Simulation summary

Formula	Symmetry	Method	Result
monoclinic NaCa₃GaAs₂Te₂	P2₁/c	DFT-HSE06	calculated direct band gap 1.92 eV; calculated E_gap with SO coupling 1.74 eV
rhombohedral Ca₂CdZnAs₂S	R3m	DFT-HSE06	calculated direct band gap 1.59 eV; calculated E_gap with SO coupling 1.49 eV
tetragonal Ag₃SbO₄	P4₁22	DFT-HSE06	calculated direct band gap 1.46 eV
LiAgSe	F-43m	DFT-HSE06	calculated direct band gap 1.20 eV; calculated E_gap with SO coupling 1.11 eV